{"compound": "Si(110) with a single hydrogen atom chemisorbed on each first-layer silicon atom", "system": "etch step (*Si)(*SiH)2Si• + C2F6(g) → (*Si)(*SiH)2SiF + CF3(CF2)(g) (the dangling bond taking F from C2F6), simulation box with 1.25 nm² in-plane area", "method": "transition-state theory on r²SCAN+rVV10", "remark": "this method missed its lab check on barriers; semilocal DFT tends to lower or remove radicals' barriers", "log10 of the reaction rate per free site in s⁻¹ from the gas phase at 1 Torr and 25 °C": -13.1, "log10 of the reaction rate per free site in s⁻¹ from the gas phase at 1 Torr and 250 °C": -6.4, "log10 of the reaction rate per free site in s⁻¹ from the gas phase at 1 Torr and 600 °C": -2.7, "common logarithm of the rate coefficient in s⁻¹ for crossing the barrier from the adsorbed state at 25 °C": -4.4, "common logarithm of the rate coefficient in s⁻¹ for crossing the barrier from the adsorbed state at 250 °C": 3.1}
{"compound": "the reaction Al(CH3)2Cl* → Al(CH3)2* + Cl* on Al-terminated RuAl(100) precovered with 16.7 O per nm²", "system": "1.07 nm² cell", "method": "RPBE//rev-vdW-DF2", "remark": "the layer has a lower arrangement that the search missed; the surface itself rearranges; counts from the reactant's rearranged layer; any barrier to entering the layer is left out", "ETS relative to the gas-phase reactant [eV]": -1.29}
{"compound": "second transition state in the aqueous cleavage of the Si-As bond of SiH2(OH)-AsH2 (a cluster model of arsenic-doped silicon) by OH⁻ with N(CH3)4⁺", "system": "3 further explicit waters, etchant at 1 mol/L, its parts already together, associative path; at this point: Si-As breaks", "method": "ωB97M-V/SMD//B3LYP-D4", "Wiberg bond order between the central Si and the leaving As": 0.32, "net atomic charge of the silicon centre from intrinsic atomic orbitals [e]": 1.27, "partial charge on the leaving arsenic from intrinsic atomic orbital analysis [e]": -0.62}
{"compound": "wurtzite AlN", "space_group": "P63mc", "system": "Ga on Al's site next to Zr on Al's site, charge 0, spin 1/2, about Cs symmetry, nucleus: Zr with 5 N at 2.06 to 2.72 Å, part of the defect and with the most spin", "method": "HSE06", "remark": "hardly checked against measurements for such a metal; much of the isotropic part may be the PAW potential's error; the isotropic part is numerically unsure by about 3 MHz; the orbital term is left out, and may be large; the isotropic part lacks core polarization", "isotropic hyperfine parameter a for zirconium-91 [MHz]": 86.5}
{"compound": "a-As2Se3", "system": "reaction As-As + H2 → As-H + H-As of one molecule with one As-As bond, for the bond with the lowest-energy transition state found", "method": "PBE0-D3(BJ) on r²SCAN+rVV10 geometries", "remark": "barely checked against measurements; a learned potential made the glass; probably about 0.2 eV too low, to judge by coupled cluster on molecules", "transition-state energy above the molecule's lowest state beside the bond [eV]": 1.72}
{"compound": "Ir(111) with fcc-site O at one-quarter-monolayer coverage in a (2×2) arrangement", "system": "band of the antisymmetric C-H stretch of CH2 bonded to C and Ir (one mode per cell) at the reacting site after the step Ru(EtCp)2 → C14H17Ru* + H* (Ru(EtCp)2 dissociates at a C-H bond of an ethyl's CH3), computational cell 1.0 nm² in area", "method": "rev-vdW-DF2", "remark": "not checked against measurements; the product may have lower forms", "IIR per cell (E ⊥ surface) [km/mol]": 1.2}
{"compound": "amorphous multicomponent oxide with In, Ga and Zn cations in a mole ratio of 4:2:3", "system": "O atom (bonded to 1 In, 1 Ga and 1 Zn; 3.67 Å from the defect) at an O vacancy holding one H (charge -1; as H on metal; the missing O was bonded to 2 In and 1 Ga; nearest metals In at 1.8 Å, In at 1.8 Å, Ga at 2.1 Å, In at 3.1 Å and Ga at 3.2 Å)", "method": "HSE06 on r²SCAN geometries", "remark": "such values missed their lab check; a learned potential made the glass; it may ionize in a larger cell; metals trap two of the electrons, and in HSE06 such forms are almost never as stable as charge +1", "¹⁷O quadrupolar coupling constant C_Q [MHz]": 4.41}
{"compound": "ZB gallium arsenide", "system": "Se on the As site paired with Mg on the Ga site, ground-state structure at each charge state q", "method": "DD-r²SCAN", "lowest principal elastic dipole moment at charge 0 (positive sign: defect expands the lattice) [eV]": 3.5, "intermediate eigenvalue of the elastic dipole tensor in charge state 0 (positive for lattice expansion) [eV]": 4.4, "largest principal value of the elastic dipole tensor in charge state 0 (positive for lattice expansion) [eV]": 4.4}
{"compound": "clean (0001) surface of β-Si3N4", "system": "C atom (bonded to 3 H and N; C-N 1.50 Å) of intact adsorbed Sn(NMe2)4, θ = 0.67 nm⁻²", "method": "r²SCAN ΔSCF on r²SCAN+rVV10 geometries", "remark": "not checked against measurements; the surface is metastable, as it has a lower form", "C 1s core-level shift relative to C bonded to 3 H and N in gas-phase Sn(NMe2)4 [eV]": -0.42, "initial-state C 1s binding-energy shift vs. C bound to 3 H and N in gas-phase TDMASn [eV]": 0.84, "ΔEFS, final-state part of the C 1s CLS referenced to C bound to 3 H and N in gaseous Sn(N(CH3)2)4 [eV]": -1.26}
{"compound": "substrate-free alpha-Ga2O3 film (R-3c corundum) with (10-10) orientation and 10 layers of cations", "system": "planes indexed using lattice constants 5.0, 5.0, 13.4 Å, after adsorption of 7 H2O on each face of the 67 Å² cell", "method": "r²SCAN+rVV10", "remark": "not checked against measurements; some molecules are loosely bound and turn easily; sensitive to the arrangement of H", "average bond length d of OH with 3 cation neighbors on the higher-vacuum-level side [angstrom]": 2.08, "atoms-in-molecules (AIM) charge averaged over OH species bonded to 3 cations on the face with the higher-lying vacuum level [e]": -0.67, "mean Bader charge of H2O bound to no cations (at the face with the higher vacuum level) [e]": 0.00, "average bond length d of H2O with 1 cation neighbor on the higher-vacuum-level side [angstrom]": 1.96, "average H2O Bader charge on the termination with the higher vacuum level (species bound to 1 cation) [e]": 0.03}
{"compound": "initially bare tetragonal SrTiO3(001), SrO-ended, after replacing 7.4 O per nm² by 2 Cl each", "system": "1.21 nm² cell", "method": "HSE06//r²SCAN+rVV10", "remark": "a rebuilt layer, which a real surface needn't reach", "shift of the vacuum level from the unmodified surface, relative to the potential deep in the slab [eV]": 4.33}
{"compound": "4H-SiC", "space_group": "P63mc", "system": "P on Si's site next to Ti on Si's site, 4H polytype, charge 0, spin 1/2, on the quasi-cubic site of Si and the quasi-cubic site of Si, about C1 symmetry, nucleus: Si with 4 C at 1.87 to 1.90 Å, 3.03 Å from the atom with the most spin", "method": "PBEsol on HSE06 geometries", "remark": "the isotropic part lacks core polarization", "A_iso(²⁹Si) [MHz]": -21.6, "anisotropic ²⁹Si hyperfine constant b (A∥ = a + 2b) [MHz]": -0.63}
{"compound": "amorphous gallium zinc oxide with an atomic Ga:Zn ratio of 2:1", "system": "O atom (bonded to 2 Ga and 2 Zn at 1.88 to 2.13 Å) (the lower in coupling of 2 such), pristine structure from quench run 3", "method": "r²SCAN", "remark": "such values missed their lab check; a learned potential made the glass", "¹⁷O quadrupolar coupling constant C_Q [MHz]": -2.60, "quadrupolar asymmetry parameter ηQ": 0.18}
{"compound": "amorphous indium zinc oxide (1:2 In:Zn) with one O replaced by N", "system": "on the oxygen site formerly bound to zinc at 2.00 and 2.09 Å and to indium at 2.08 and 2.09 Å", "method": "HSE06 (relaxed in HSE06)", "remark": "a learned potential made the glass; not checked against measurements, and a related check on crystals missed; one site in one model; may include the glass's own relaxation; a lower form of another sort isn't counted", "trap level Et − Ev (+1/-1) [eV]": 1.97}
{"compound": "an adatom of In on free-standing monolayer 1T-SnSe2", "method": "HSE06", "remark": "such sites, shapes and spins missed their lab check", "vertical distance of In above the outermost atomic plane, charge +1 [angstrom]": 2.17, "Bader partial charge on the In atom, cell charge +1 [e]": 0.71}
{"compound": "second transition state in the aqueous oxidation of the Ge-Si bond of Ge(OH)-Si at a corner of a ten-atom cage cut from silicon and capped with H, as on a (111) face, with Si elsewhere (a cluster model of SiGe) by H2O2", "system": "3 further explicit waters, etchant at 1 mol/L, multistep oxidation; at this point: Ge-Si breaks", "method": "B3LYP-D4/C-PCM", "internuclear distance of the scissile Ge–Si bond to the leaving group [angstrom]": 2.900, "abs(ν_imag) [cm^-1]": 58}
{"compound": "substitutional W on the Co site at the coincidence-site interface of Si-terminated CoSi2(111) and Ta-terminated WC-structured TaN(0001)", "system": "optimal segregation site, A = 0.86 nm² per solute, coincidence lattice of 7:12 surface meshes, azimuthal rotation 10.9°, TaN strained by -2.2% and -2.2%", "method": "r²SCAN", "remark": "an idealized interface, with no sites tried inside the TaN", "shortest W-Si distance from the solute [angstrom]": 2.46, "shortest W-Ta distance from the solute [angstrom]": 2.74, "shortest W-Co distance from the solute [angstrom]": 3.20, "net Bader charge of the W solute [e]": -0.01, "V_Voronoi of the W solute [Å3]": 14.8}
{"compound": "wet-etch step in which aqueous HF2⁻ breaks the Si-O bond of the SiO2 cluster model Si(OH)2F-OSi(OH)3", "system": "plus 3 explicit H2O, etchant conc. 1 M, proceeding associatively", "method": "ωB97M-V/C-PCM//B3LYP-D4", "remark": "this method missed its lab check", "ΔGRC relative to isolated reactants (T = 25 °C) [kJ/mol]": -10.6}
{"compound": "second transition state in the aqueous cleavage of the Si-H bond of Si(SiH3)3-H (a cluster model of silicon) by HF", "system": "6 further explicit waters, etchant at 1 mol/L, associative path; at this point: Si-H breaks and H transfer", "method": "ωB97M-V/SMD//B3LYP-D4", "Wiberg bond order between the central Si and the leaving H": 0.27, "net atomic charge of the silicon centre from intrinsic atomic orbitals [e]": 0.46, "partial charge on the leaving hydrogen from intrinsic atomic orbital analysis [e]": -0.30}
{"compound": "reaction Mo(CH2CHCH2)Cp(CO)2* → MoCp(CO)2* + CH2CHCH2* on Mo(321) precovered with 10.8 NH per nm²", "system": "slab area 1.67 × 10⁻¹⁴ cm² per cell", "method": "harmonic transition-state theory on optB88-vdW//rev-vdW-DF2", "remark": "the same calculation in rev-vdW-DF2 missed its lab check on clean surfaces' barriers; an adsorbed state may be short-lived; it may split as it lands; only an estimate, as no saddle converged; may be too fast, as any rise to the separated fragments isn't counted", "log10 of the forward rate constant in s⁻¹ at 200 °C": -0.2, "log10 of the forward rate constant in s⁻¹ at 300 °C": 1.9, "log10 of the forward rate constant in s⁻¹ at 400 °C": 3.4}
{"compound": "antiparallel bilayer of GaSe-type AlSe on PtSe2 sliding from AbC AccA to AbC BaaB stacking", "system": "stacking sequence read from the bottom up, capital letters denote anions, lattice-matched by strain", "method": "LDA", "remark": "not checked against measurements", "peak interlayer shear stress (out of AbC BaaB stacking) [MPa]": 381}
{"compound": "Q³ α-cristobalite SiO2(101) surface (4.9 SiOH nm⁻²)", "system": "band of the C-C stretch of CH3 bonded to C (mixed with the N-C stretch of CH2 bonded to C and N; rock of CH3 bonded to C; the lower in wavenumber of 2 such; one mode per cell) at the reacting site before the step O-Hf(NEtMe)(OH)2* + H2O → O-Hf(OH)3* + HNEtMe (earlier: Hf(NEtMe)4 binds at O-H and loses NEtMe as HNEtMe, then H2O replaces the grafted group's NEtMe with OH, releasing HNEtMe (twice)), computational cell 1.6 nm² in area", "method": "r²SCAN+rVV10", "remark": "such values missed their lab check in r2SCAN+rVV10", "ω_harm [cm^-1]": 905, "harmonic wavenumber ν̃ of the deuterated analogue (D instead of H) [cm^-1]": 743}
{"compound": "amorphous In-Ga oxide (In:Ga = 1:2)", "system": "O atom (bonded to 1 In and 2 Ga at 1.88 to 2.21 Å), defect-free, quenched sample 6", "method": "r²SCAN", "remark": "such values missed their lab check; a learned potential made the glass", "¹⁷O quadrupolar coupling constant C_Q [MHz]": 6.24, "quadrupolar asymmetry parameter ηQ": 0.24}
{"compound": "(110)-oriented tungsten with 4.7 × 10¹⁴ fluorine atoms/cm² added to its bare surface", "system": "recoil ejection of WF2 from the surface, kick along the outward normal to the group WF2 as a whole with ligands that it shared with its neighbours, which has 10 W-W and 3 F-W bonds to the surface and whose W lies 1.52 Å below the highest atom, 0.85 nm² cell at 0 K", "method": "RPBE on r²SCAN geometries", "remark": "the same calculation in r2SCAN missed its lab check on differences between elements' cohesive energies", "unrelaxed removal energy of neutral WF2 (all atoms fixed) [eV]": 11.19}